{"formula": "fully oxygen-covered TiN(111), with the O adatoms extending the N sublattice and a third of them carrying H", "case": "C atom (bonded to 3 H and N; one of 2 alike) of intact adsorbed HNMe2, surface coverage 1.08 nm⁻²", "xc": "r²SCAN+rVV10", "remark": "an idealized termination; at best metastable, as a reacted form is lower", "length of the C–H bond [Å]": 1.09, "length of the C–N bond [Å]": 1.47, "z coordinate relative to the highest non-hydrogen atom of the slab without adsorbate [Å]": 2.8}
{"formula": "bare W(110) surface", "case": "C atom (in C6H6N; bonded to H and 2 C, and to W of the surface; C-C 1.43 to 1.46 Å, C-surface W 2.49 Å) of the adsorbed product of the step aniline → NHPh* + H* (aniline dissociates at a bond to H), surface coverage 0.88 nm⁻²", "xc": "r²SCAN+rVV10", "remark": "the product may have lower forms", "length of the C–H bond [Å]": 1.09, "z coordinate relative to the highest non-hydrogen atom of the slab without adsorbate [Å]": 2.1}
{"formula": "bare Si(100), with buckled dimers (p(2×2))", "case": "C atom (bonded to H, 2 C and Co; one of 4 alike) of intact adsorbed CoCp(CO)2, coverage 0.85 per nm²", "xc": "r²SCAN+rVV10", "remark": "partly dissociated, with a bond stretched by over 18%", "length of the C–H bond [Å]": 1.08, "shortest C-C bond distance [Å]": 1.43, "longest C–C bond [Å]": 1.53, "length of the C–Co bond [Å]": 2.08, "z coordinate relative to the highest non-hydrogen atom of the slab without adsorbate [Å]": 2.2}
{"formula": "bare Co(0001)", "case": "C atom (bonded to H and 2 C, and to Co of the surface; one of 2 alike) of intact adsorbed pyrrole, coverage 1.19 per nm²", "xc": "r²SCAN+rVV10", "length of the C–H bond [Å]": 1.08, "shortest C-C bond distance [Å]": 1.43, "longest C–C bond [Å]": 1.46, "adsorbate–substrate bond distance d(C–Co) [Å]": 2.08, "z coordinate relative to the highest non-hydrogen atom of the slab without adsorbate [Å]": 2.1}
{"formula": "α-cristobalite SiO2(101) slab with single (Q3) silanols at a coverage of 4.9 nm⁻²", "case": "C atom (in C10H29N4Ta; bonded to 3 H and C; one of 3 alike) of reacted Ta(NtBu)(NMe2)3 (turned into C10H29N4Ta (with H2 from the slab, on O)), surface coverage 0.61 nm⁻²", "xc": "r²SCAN+rVV10", "remark": "other products may be lower", "length of the C–H bond [Å]": 1.09, "d(C–C) [Å]": 1.53, "z coordinate relative to the highest non-hydrogen atom of the slab without adsorbate [Å]": 3.0}
{"formula": "Mo(110), with half a layer of O in threefold hollows (2×1)", "case": "C atom (bonded to 3 H and C; 2.5 Å above the adsorbate-free surface's top heavy atom) of intact adsorbed acetylacetone (enol), coverage 0.89 per nm²", "xc": "r²SCAN+rVV10", "remark": "at best metastable, as a reacted form is lower", "length of the C–H bond [Å]": 1.09, "d(C–C) [Å]": 1.49}
{"formula": "clean GaAs(110) surface", "case": "C atom (bonded to H and 2 C) of intact adsorbed acetylacetone (enol), surface coverage 0.74 nm⁻²", "xc": "r²SCAN+rVV10", "length of the C–H bond [Å]": 1.08, "shortest C-C bond distance [Å]": 1.38, "longest C–C bond [Å]": 1.41, "z coordinate relative to the highest non-hydrogen atom of the slab without adsorbate [Å]": 3.1}
{"formula": "hydroxylated (-111) surface of monoclinic HfO2 with 2.3 terminal and 2.3 bridging OH groups per nm²", "case": "C atom (bonded to 3 H and C; one of 4 alike) of intact adsorbed Si(OEt)4, surface coverage 0.76 nm⁻²", "xc": "r²SCAN+rVV10", "length of the C–H bond [Å]": 1.09, "d(C–C) [Å]": 1.51, "z coordinate relative to the highest non-hydrogen atom of the slab without adsorbate [Å]": 1.8}
{"formula": "gaseous tris(N,N'-diisopropylformamidinato)yttrium (Y(iPr-fmd)3)", "case": "C atom (bonded to H, N and 2 C; one of 6 alike), isolated molecule", "xc": "r²SCAN+rVV10", "length of the C–H bond [Å]": 1.10, "length of the C–N bond [Å]": 1.45, "shortest C-C bond distance [Å]": 1.52, "longest C–C bond [Å]": 1.53}
{"formula": "α-Al2O3", "case": "C at the O position paired with the H interstitial, q = -1, point group C1", "xc": "HSE06 at r²SCAN's lattice", "C-H bond distance at the defect site [Å]": 1.082}
{"formula": "bare Ru(0001)", "case": "C atom (bonded to H, 2 C and Ru, and to Ru of the surface; one of 2 alike) of intact adsorbed (benzene)(1,3-cyclohexadiene)ruthenium, coverage 0.99 per nm²", "xc": "r²SCAN+rVV10", "remark": "partly dissociated, with a bond stretched by over 18%; at best metastable, as a reacted form is lower", "length of the C–H bond [Å]": 1.09, "shortest C-C bond distance [Å]": 1.45, "longest C–C bond [Å]": 1.46, "length of the C–Ru bond [Å]": 2.53, "adsorbate–substrate bond distance d(C–Ru) [Å]": 2.34, "z coordinate relative to the highest non-hydrogen atom of the slab without adsorbate [Å]": 2.4}
{"formula": "AlN(0001) slab with a mixed top termination of 75% Al–NH2 and 25% Al–NH3", "case": "C atom (in CHF2; bonded to H and 2 F, and to N of the surface) of reacted CF2 (turned into CHF2 (with H from the slab, on N)), surface coverage 1.00 nm⁻²", "xc": "r²SCAN+rVV10", "remark": "the slab has an unscreened polarization field; other products may be lower", "length of the C–H bond [Å]": 1.08, "length of the shortest carbon–fluorine bond [Å]": 1.41, "longest C–F bond length [Å]": 1.43, "adsorbate–substrate bond distance d(C–N) [Å]": 1.36, "z coordinate relative to the highest non-hydrogen atom of the slab without adsorbate [Å]": 1.3}
{"formula": "h-BN", "sg": "P63/mmc", "case": "C on N's site next to interstitial H, at the measured lattice, charge 0, C3v symmetry", "xc": "HSE06", "C-H bond distance at the defect site [Å]": 1.107}
{"formula": "bare a-InGaZnO4", "case": "C atom (in CH3Zn; bonded to 3 H and Zn) of reacted ZnMe2 (split into CH3Zn (on O) and CH3 (on In)), surface coverage 0.86 nm⁻²", "xc": "r²SCAN+rVV10", "remark": "one small patch, and a learned potential made the glass; other products may be lower", "length of the C–H bond [Å]": 1.09, "length of the C–Zn bond [Å]": 1.93, "z coordinate relative to the highest non-hydrogen atom of the slab without adsorbate [Å]": 0.5}
{"formula": "clean β-Si3N4(0001) slab", "case": "C atom (bonded to 3 H, and to Si of the surface) of intact adsorbed InMe3, surface coverage 0.67 nm⁻²", "xc": "r²SCAN+rVV10", "remark": "the surface is metastable, as it has a lower form; partly dissociated, with a bond stretched by over 18%; at best metastable, as a reacted form is lower", "length of the C–H bond [Å]": 1.09, "adsorbate–substrate bond distance d(C–Si) [Å]": 1.87, "z coordinate relative to the highest non-hydrogen atom of the slab without adsorbate [Å]": 1.5}
{"formula": "clean CoSi2(111) with the surface stacking sequence Si/Co/Si", "case": "C atom (in C4H10Ga; bonded to 3 H and C; one of 2 alike) of reacted GaEt3 (split into C4H10Ga (on Co and Si) and C2H5 (on Si)), surface coverage 0.91 nm⁻²", "xc": "r²SCAN+rVV10", "remark": "other products may be lower", "length of the C–H bond [Å]": 1.09, "d(C–C) [Å]": 1.53, "z coordinate relative to the highest non-hydrogen atom of the slab without adsorbate [Å]": 3.5}